* ordered Hf$_{0.25}$Zr$_{0.75}$Zn$_2$ (No. 156), neutral vacancy on the Zr sublattice (next to 1 Hf, 12 Zn and 3 Zr), 36-atom supercell, referenced to the pure elements: SCAN+rVV10 (remark: doubtful: it includes the strain energy of another functional's geometry) formation energy 1.91 eV
* Nb$_2$Mo$_6$CN$_7$ (No. 156): r2SCAN formation energy -0.66 eV/atom
* CoPdNi$_2$ (No. 187): vdW-DF-C09 (remark: doubtful: it includes the strain energy of another functional's geometry) formation energy 0.07 eV/atom
* In5P2As3 (I-4m2), (100) surface, 8.5 Å film: r2SCAN electron affinity 3.94 eV
* MgFeRh$_4$Al$_2$ (No. 123), Si incorporated on the Al sublattice (site 1 of 2), 1-in-8 replacement: PBEsol substitution energy -0.03 eV
* Ag$_2$HfS$_2$Se (No. 12): r2SCAN volume 22.7 Å³/atom
* (110) CsAuTe$_2$Se surface (No. 15), t$_{film}$ = 11.6 Å: r2SCAN ionization energy 4.21 eV
* Cd$_5$Zn$_5$S$_8$Se$_2$ (No. 8), neutral vacancy on the S sublattice (site 4 of 8), 40-atom supercell, referenced to the pure elements: PET-OMat-S (machine-learned potential) formation energy 2.43 eV
* Te$_4$O$_9$ (No. 148), Nb incorporated on the Te sublattice (6-fold site), 1-in-8 replacement: LDA (remark: doubtful: it includes the strain energy of another functional's geometry) substitution energy -4.58 eV
* (11$\bar{2}$0) TaNbC surface (No. 156), t$_{film}$ = 4.7 Å: r2SCAN density of states within about 0.2 eV of the Fermi level 0.789 states/eV per atom
* scandium aluminate perovskite, Co incorporated on the Sc sublattice, 1-in-8 replacement: r2SCAN lattice constant a 5.201 Å, lattice constant b 7.195 Å, lattice constant c 4.937 Å, mean distance from the doped site to its 8 nearest neighbours 2.296 Å, change in volume per atom -0.506 %
* Fe$_2$CoPdNi$_2$, slab model of the (100) surface, film thickness ~11 Å, plane indexed on the ordered lattice, Au replacing the outermost Ni atoms: HSE12s density of states within about 0.2 eV of the Fermi level 0.301 states/eV per atom, spin polarisation near the Fermi level -21.52 %, largest spin moment on one atom 3.459 μB